Simulation summary

With DFT-r2SCAN, we obtain for Sr on Ta's site in B-Ta2O5 [C2/c] a Bader charge of the Sr atom in charge state +3 of 1.68 e, a Bader charge of the Sr atom in charge state +1 of 1.64 e, a Bader charge of the Sr atom in charge state -1 of 1.65 e and a Bader charge of the Sr atom in charge state -3 of 1.62 e.